Computed values

Zr4GaSi3 (Cm) by r²SCAN -> formation energy from the elements -0.94 eV atom⁻¹
Nb6CuTe (Pm-3) by r²SCAN -> net magnetization 0.00 Bohr magnetons per atom